Simulation summary

P impurity at the Σ9 (114)[1-10] symmetric tilt grain boundary in face-centered cubic Rh, Γ = 1/1.23 atoms/nm² by RPBE (remark: only its sign in r2SCAN was checked against measurements; the fracture surfaces are metastable) -> Rice-Wang change in the work of separation per solute atom (negative if embrittling) (solute left where the cleavage finds it) -0.68 eV
amorphous form of InGaZnO<sub>4</sub>, H atom (neighbours Ga at 1.57 Å (which has 3 O); nearest O at 2.62 and 2.77 Å) at an O vacancy holding one H (charge +1; as H on metal; the missing O was bonded to 1 In, 1 Ga and 2 Zn; nearest metals Ga at 1.9 Å, In at 2.3 Å, Zn at 2.6 Å, Zn at 3.1 Å and In at 3.6 Å) by HSE06 on r2SCAN geometries (remark: such values missed their lab check, which had only other elements; a learned potential made the glass; includes a lasting rearrangement of the glass) -> quadrupole coupling C_Q of ²H 0.074 MHz, field-gradient asymmetry η 0.13
F atom transfer from adsorbed TaF<sub>2</sub> to the Si-terminated TaSi<sub>2</sub>(10-12) surface, leaving TaF* by optB88-vdW//rev-vdW-DF2 (remark: the same calculation in rev-vdW-DF2 missed its lab check) -> activation barrier from the adsorbed reactant 0.19 eV
amorphous In-Ga-O with In:Ga = 3:1, H atom (of a hydroxyl; nearest O at 0.977 and 2.23 Å; its O has In at 2.20 Å (which has 6 O), In at 2.27 Å (6 O), In at 2.37 Å (5 O)) at interstitial H (charge +1; as a hydroxyl; nearest metals In at 2.5 Å, In at 2.7 Å, In at 2.7 Å, In at 2.9 Å and In at 3.2 Å) by HSE06 on r2SCAN geometries (remark: such values missed their lab check, which had only other elements; a learned potential made the glass) -> quadrupole coupling C_Q of ²H 0.264 MHz, field-gradient asymmetry η 0.05
gas-phase reaction SiH2I2 + NH3 → SiHI2(NH2) + H2 by r2SCAN-D4//PBE0-D3(BJ) (remark: not checked against measurements; the barrier from the reactants' complex may be much higher) -> activation enthalpy at 298 K (one step, from separated reactants) 127.0 kJ/mol
amorphous HfO<sub>2</sub> with 6.7 F/nm², reaction HfH2* + F* + SiH4(g) → HfH3* + SiH3F(g) at a top Hf atom (originally bonded to 5 F and 1 O), lateral cell area of 1.19 nm² by RPBE//r2SCAN+rVV10 (remark: not checked against measurements; one patch of a glass that a learned potential made; the surface is metastable, as it has a lower form) -> reaction energy of the ligand's uptake 0.79 eV
InAl7N8 (space group Cm), Ag on Al's site, an ordered alloy, on the 2a site with 4 N neighbours at a mean 1.91 Å by DD-RSH-CAM -> zero phonon line (electron capture at charge -1) 2.54 eV, relaxation energy (electron capture at charge -1) 0.59 eV, mean phonon energy (electron capture at charge -1) 73 meV, lower bound on the Huang Rhys factor (electron capture at charge -1) 8.0, classical barrier to nonradiative capture (electron capture at charge -1) 1.62 eV, emission peak if radiative (electron capture at charge -1) 1.95 eV
bare W(110), reaction Mo(NtBu)2(NMe2)2 → Mo(NtBu)2(NMe2)* + NMe2* (Mo(NtBu)2(NMe2)2 = bis(tert-butylimido)bis(dimethylamido)molybdenum), 1.48 nm² cell by optB88-vdW//r2SCAN+rVV10 (remark: not checked against measurements) -> reaction energy (from the separated reactants to the adsorbed products) -5.35 eV
4H-SiC, B–vacancy complex (B<sub>C</sub>–V<sub>Si</sub>), 4H polytype, charge -3, on the Si site with 4 C at 1.88 to 1.89 Å and the C site with 4 Si at 1.88 to 1.90 Å, atom: Si with 3 C at 1.87 to 1.91 Å and 1 B at 1.95 Å, 1.9 Å from the defect by PBEsol ΔSCF on r2SCAN geometries (remark: such values missed their lab check; the frozen core may make Si's shifts 10 to 20% too large) -> core-level Si 2p binding-energy shift (relative to the same site in the perfect crystal) -1.64 eV, core-level Si 2p binding-energy shift (relative to the mean over Si's sites in the perfect crystal) -1.62 eV
Si(CH<sub>3</sub>)<sub>3</sub>(OC(CF<sub>3</sub>)(CHC(CF<sub>3</sub>)(O))) adsorbate on the (111) surface of iridium by detailed balance with unit sticking on r2SCAN+rVV10//rev-vdW-DF2 (remark: the same calculation in rev-vdW-DF2 missed its lab check on binding energies) -> log10 of the desorption rate constant in s⁻¹ (200 °C) -8.9, log10 of the desorption rate constant in s⁻¹ (300 °C) -3.7, log10 of the desorption rate constant in s⁻¹ (400 °C) -0.1
the gas-phase dissociative electron attachment e⁻ + NbO(OMe) → Nb(OMe) + O⁻ by CCSD(T)//ωB97X-D3(BJ) (remark: not checked against measurements; some of this molecule's thresholds have a large triples correction) -> thermochemical threshold energy at 0 K 6.27 eV
pristine (0001) facet of α-phase Al<sub>2</sub>O<sub>3</sub>, C atom (in C3H5O2; bonded to 2 O and C) of reacted EtCOOH (split into C3H5O2 (on Al) and H (on O)), surface coverage 0.73 nm⁻² by HSE06 ΔSCF on r2SCAN+rVV10 geometries (remark: not checked against measurements; other products may be lower; less sure, as electrons probably drifted into a level that the hole pulls down) -> core-level C 1s binding-energy shift (relative to C bonded to 2 O and C in gaseous EtCOOH) -1.11 eV
half-monolayer (2×1) phase of O in triply coordinated sites on Mo(110), surface Mo atom (bonded to O and 10 Mo, and to I of the adsorbate; 1.1 Å below the adsorbate-free surface's top heavy atom) beside intact adsorbed SiH2I2, surface coverage 0.89 nm⁻² by r2SCAN ΔSCF on r2SCAN+rVV10 geometries (remark: its lab check passed, but had no case like this; at best metastable, as a reacted form is lower) -> core-level Mo 3d5/2 binding energy (from the Fermi level, calibrated to one measured line) 228.07 eV, core-level Mo 3d5/2 binding-energy shift (relative to the substrate's own line) 0.18 eV, initial-state part of the Mo 3d5/2 shift (relative to the substrate's own line) 0.33 eV, final-state (screening) part of the Mo 3d5/2 shift (relative to the substrate's own line) -0.15 eV
diamond cubic Si (space group Fd-3m), Ge on Si's site next to Zn on Si's site, charge +1, spin 3/2, about C3v symmetry, nucleus: Si with 4 Si at 2.36 Å, 6.01 Å from the atom with the most spin, mean of 3 alike by r2SCAN on HSE06 geometries (remark: the ground state is unsure; probably depends on the cell's size; sensitive to the k-mesh) -> net spin on the atom (in its Voronoi cell) 0.034 electrons
cation-codoped polar orthorhombic HfO<sub>2</sub> containing Y (12.5% of cation sites) and Nb (12.5% of cation sites), cell relaxed to zero stress, single Hf<sub>24</sub>Y<sub>4</sub>Nb<sub>4</sub>O<sub>64</sub> SQS, all units switched together via the tetragonal structure by DFT (r2SCAN) (remark: the same calculation in r2SCAN+rVV10 missed its lab check; real films switch at far lower fields) -> intrinsic coercive field from the path's steepest slope (forward) 9.7 MV/cm, intrinsic coercive field from the path's steepest slope (backward) 12.2 MV/cm
a free-standing (101) film of 5 cation layers cut from tetragonal (P42/nmc) Hf0.5Zr0.5O2, indexed on a 3.6 × 3.6 × 5.2 Å cell, Hf and Zr in alternate planes, with 4 × (O added as a peroxide) on each face per 45 Å² cell by r2SCAN+rVV10 (remark: not checked against measurements; it may have no barrier to the lower form; only metastable; the k-mesh can miss a band edge) -> ionisation energy (face with the higher vacuum level) 7.67 eV, ionisation energy (face with the lower vacuum level) 7.21 eV, electron affinity (face with the higher vacuum level) 4.65 eV, electron affinity (face with the lower vacuum level) 4.18 eV, calculated band gap (counting any surface states) 3.02 eV
wurtzite AlN (space group P6<sub>3</sub>mc), O–vacancy complex (O<sub>N</sub>–V<sub>N</sub>), charge -1, spin 1/2, about Cs symmetry, nucleus: Al with 4 N at 1.88 to 1.91 Å, 3.44 Å from the atom with the most spin, mean of 2 alike by hybrid DFT (HSE06) (remark: the isotropic part lacks core polarization) -> isotropic ²⁷Al hyperfine coupling a 15.8 MHz, axial ²⁷Al hyperfine coupling b (A∥ = a + 2b) 1.12 MHz
gas-phase reaction GaCl2(OSiH3) → GaCl(OSiH3) + Cl by r2SCAN-D4//PBE0-D3(BJ) (remark: not checked against measurements) -> bond dissociation enthalpy at 298 K 401.3 kJ/mol
α-quartz SiO2 (space group P3221), B on Si's site next to Mg on Si's site, charge 0, C1 symmetry, local vibrational mode: the 4th highest of 4, in a phonon gap by DFT (r2SCAN) (remark: may lie within the host's longitudinal optical band) -> share of the mode's kinetic energy (on a nearby Si, the highest in share of 3 such) 0.28, share of the mode's kinetic energy (on an O 1.36 Å from the defect's B, the higher in share of 2 such) 0.22, share of the mode's kinetic energy (on the defect's B) 0.15, share of the mode's kinetic energy (on a nearby Si, the 2nd highest in share of 3 such) 0.10, share of the mode's kinetic energy (on an O 1.36 Å from the defect's B, the lower in share of 2 such) 0.08, share of the mode's kinetic energy (on a nearby Si, the 3rd highest in share of 3 such) 0.04
the gas-phase dissociation tBuCl → CH3CCl(CH2)CH3 + H, parent molecule: tert-butyl chloride by CCSD(T)//ωB97X-D3(BJ) (remark: not checked against measurements) -> bond dissociation energy at 0 K 4.32 eV
single gas-phase pair of neutral Mo and Hf atoms, lowest electronic state found, head-on collision, vs. center-of-mass energy by scalar-relativistic CCSD(T) (remark: not checked against measurements; lacks spin-orbit coupling, which matters here; less sure, as one determinant describes the pair poorly) -> distance of closest approach (at 1 eV) 1.758 Å, distance of closest approach (at 3 eV) 1.687 Å
cyclo[C(CHCH<sub>2</sub>)CHCHCHCHCH]* + * → cyclo[C(CHCH)CHCHCHCHCH]* + H* over Ru(10-15) by harmonic transition-state theory on rev-vdW-DF2 (remark: this method missed its lab check on barriers) -> log10 of the forward rate constant in s⁻¹ (200 °C) 8.2, log10 of the forward rate constant in s⁻¹ (300 °C) 8.9, log10 of the forward rate constant in s⁻¹ (400 °C) 9.5, log10 of the backward rate constant in s⁻¹ (300 °C, per site at unit coverages) 6.8, log10 of the reaction probability per collision from the gas (300 °C) 0.0
amorphous indium gallium oxide (In:Ga = 1:1 in atomic ratio) with interstitial hydrogen, +1 charge state, OH with O bonded to Ga (1.92 Å) and In×2 (2.21/2.52 Å), d(H···O) = 2.47 Å to the next O by DFT (r2SCAN) (remark: a learned potential made the glass; this method's wavenumbers just missed their lab check) -> harmonic O-H stretch wavenumber 3699 cm-1, O-H bond length 0.969 Å, Bader charge of H 0.60 e
3L MoSe<sub>2</sub>/WSe<sub>2</sub>/MoSe<sub>2</sub> (AbA BcB CbC, bottom → top), anion positions in capital letters, lowest plane first, strained to remove the lattice mismatch by rev-vdW-DF2 (remark: not checked against measurements) -> calculated band gap 1.03 eV